monoclinic ZrO2 in P2_1/c, fluorine atom occupying an oxygen lattice site (F_O), charge 0, spin 1/2, on the O site with 3 Zr at a mean 2.09 Å, about C1 symmetry, nucleus: Zr with 6 O at 2.09 to 2.29 Å and 1 F at 2.22 Å, with the most spin; r2SCAN on HSE06 geometries (remark: hardly checked against measurements for such a metal; the orbital term is left out, and may be large; the isotropic part lacks core polarization; in a test radical the isotropic part was over 25% off the all-electron value); ⁹¹Zr anisotropic hyperfine coupling constant b (A∥ = a + 2b) -8.50 MHz